crystal & symmetry & method & remark & lowest photon energy with direct absorption coefficient α$_{dir}$ ≥ 1 μm⁻¹ [eV] & calculated excess of the optical onset over the energy gap [eV] & lowest photon energy with direct absorption coefficient α$_{dir}$ ≥ 10 μm⁻¹ [eV] & direct-transition absorption coefficient α(589 nm) [per μm] & ideal PCE at 0.5 μm absorber thickness (direct transitions only) [%] \\
\hline
LaNd$_{3}$O$_{6}$ & R$\bar{3}$ & r2SCAN shifted to the HSE06 gap & 4f levels left out & 5.44 & 0.43 & 6.11 & 0.00 & 0.0 \\
HgMn5Cl12 & C2/m & r2SCAN+U+rVV10 shifted to the HSE06 gap & - & 4.07 & 0.35 & 5.29 & 0.00 & 0.1 \\
Li$_{16}$N$_{8}$OTa$_{2}$ & R$\bar{3}$ & r2SCAN shifted to the HSE06 gap & - & 4.64 & 0.13 & 4.92 & 0.00 & 0.0 \\
Ba2MnS3 & Pnma & r2SCAN+rVV10 shifted to the HSE06 gap & - & 3.29 & 0.51 & 3.76 & 0.00 & 2.2 \\
AgBr$_{4}$CsCu$_{2}$ & I222 & r2SCAN+rVV10 shifted to the HSE06 gap & - & 4.14 & 0.82 & 4.60 & 0.00 & 0.0 \\
MgO$_{12}$Pb$_{4}$Ti$_{2}$W & I4/mmm & r2SCAN shifted to the HSE06 gap & - & 3.95 & 0.87 & 4.23 & 0.00 & 0.3 \\
CdF$_{4}$Pb & P4/mmm & r2SCAN shifted to the HSE06 gap & - & 5.25 & 0.68 & 5.97 & 0.00 & 0.0 \\
Ca3Mn(SO4)2(OH)6·3H2O & P63/mmc & r2SCAN+U shifted to the HSE06 gap & - & 4.91 & 0.28 & 5.30 & 0.00 & 0.0 \\
CuC$_{3}$N$_{3}$H$_{4}$Br & P$\bar{1}$ & r2SCAN+rVV10 shifted to the HSE06 gap & - & 3.97 & 0.09 & 4.33 & 0.00 & 0.0 \\
C4H11ClSi & Pna21 & r2SCAN+rVV10 shifted to the HSE06 gap & - & 6.88 & 0.06 & 7.01 & 0.00 & 0.0 \\
F$_{6}$PbZr & Cmme & r2SCAN shifted to the HSE06 gap + SOC & - & 6.19 & 0.21 & 6.39 & 0.00 & 0.0 \\
FInMoO$_{4}$ & C2/m & r2SCAN shifted to the HSE06 gap & - & 5.57 & 0.10 & 5.80 & 0.00 & 0.0 \\
Cu$_{3}$F$_{12}$PdTl$_{2}$ & C2 & r2SCAN shifted to the HSE06 gap & - & 3.20 & 0.07 & 3.26 & 0.00 & 2.8 \\
Cl$_{6}$CrNaPb & P$\bar{3}$1c & r2SCAN+U+rVV10 shifted to the HSE06 gap & - & 3.31 & 0.06 & 4.83 & 0.00 & 1.5 \\
MgMn2Sb4O12 & P1 & r2SCAN+U shifted to the HSE06 gap & - & 3.29 & 0.58 & 3.68 & 0.00 & 2.6 \\
ordered Cs$_{0.5}$Rb$_{0.125}$K$_{0.375}$F & R$\bar{3}$m & r2SCAN shifted to the HSE06 gap & - & 7.79 & 0.26 & 8.50 & 0.00 & 0.0 \\